DFT results

TlV2WO8 [C2/m, #12] by hybrid DFT (HSE06) => theoretical spin-resolved band gap (one channel) 3.54 eV